Calculated properties

Crystal; Functional; Remark; Result
gas-phase reaction YF2 → YF + F; a collision-limit estimate on r²SCAN-D4//PBE0-D3(BJ); not checked against measurements; "log10 of the upper-bound first-order rate constant (s⁻¹) in the high-pressure limit at 200 °C -54.9; log10 of the upper-bound first-order rate constant (s⁻¹) in the high-pressure limit at 300 °C -42.7; log10 of the upper-bound first-order rate constant (s⁻¹) in the high-pressure limit at 400 °C -34.1"
dissociation of adsorbed CHNH into adsorbed HCN and an adsorbed H atom on Ni-terminated δ-Ni2Si(100) (axes b < a < c); rev-vdW-DF2; -; "N-H bond length in the transition state (breaking bond) 1.39 angstrom; imaginary frequency of the transition state (magnitude, rigid slab) 1149 cm⁻¹; transition-state net Bader charge of the adsorbate -0.39 e; ΔZPE‡ (forward) -0.22 eV"